1. a-SiO₂ with 4.1 surface OH sites per nm², band of the Si-O stretch of OH bonded to Si (mixed with the motion of the slab's own bonds; 3 modes per cell), simulation cell of 1.5 nm²: r²SCAN+rVV10 (remark: one small patch, and a learned potential made the glass) average length of the bonds undergoing the stretching vibration 1.626 Å, interatomic force constant along the bond axis, from the Cartesian Hessian 27.1 eV/Å², share of the assigned vibration in the band 49 %
2. Si(100)-(2×1), with one NH2 and one H on each dimer, and every NH2 on the same side of the row, band of the Hf-Cl stretch of Cl bonded to Hf (mixed with the motion of the slab's own bonds; the higher in wavenumber of 2 such; one mode per cell) at the reacting site after the step N-H* + HfCl4 → N-HfCl3* + HCl, 1.2 nm² cell: rev-vdW-DF2 (remark: the product may have lower forms) average length of the bonds undergoing the stretching vibration 2.332 Å